Calculated properties

GaN(11$\bar{2}$0) clean surface, reaction H2O(g) → OH* + H* (dissociative adsorption; OH goes to the Ga atom and H to the N atom) at two bonded surface atoms (bare Ga and bare N), 1.14 nm² simulation cell; r2SCAN+rVV10; d(O-Ga) of the new bond, product: 1.80 angstrom; d(H-N) of the new bond, product: 1.02 angstrom
amorphous In-Zn oxide (In:Zn = 1:5), O atom (bonded to 2 In and 2 Zn; 3.02 Å from the defect) at an O vacancy holding two H (charge 0; as two H on metals; the missing O was bonded to 3 In; nearest metals In at 2.0 Å, In at 2.3 Å, In at 2.8 Å, Zn at 3.5 Å and Zn at 3.6 Å); r²SCAN (remark: such values missed their lab check; a learned potential made the glass); C_Q (e²qQ/h) of ¹⁷O: -2.99 MHz; quadrupolar asymmetry parameter η$_Q$: 0.45
slab model of the orthorhombic Pca21 Hf$_{0.5}$Zr$_{0.5}$O$_2$ (111) surface (free-standing, 5 cation layers), 1 HF adsorbed for every 45 Å² of each face, alternately stacked Hf and Zr planes, polar direction parallel to c; one-shot HSE06 on r2SCAN+rVV10 orbitals and geometries (remark: this method missed its lab check; sensitive to the arrangement of H; the k-mesh can miss a band edge); ionisation energy from the bulk band edge (polarisation's positive face): 7.88 eV; ionisation energy from the bulk band edge (polarisation's negative face): 9.38 eV
gaseous CuCl(py), name: chloro(pyridine)copper; ωB97M-V without VV10//ωB97X-D3(BJ) (remark: not checked against measurements); orientationally averaged static electronic polarizability: 15.4 Å³